Calculations on SnZnN₂ in R3m, #160 with PBE yield a cell volume per atom of 14.1 Å^3/atom. With PBE+D3(BJ), we obtain for Mo₂WS₂Se₄ in Cm, #8 a cell volume per atom of 18.9 Å^3/atom. With LDA, we obtain for YBiSSe2 in R3m a cell volume per atom of 25.8 Å^3/atom. With PBE, we obtain for GaAlAsP in I212121 a cell volume per atom of 22.2 Å^3/atom.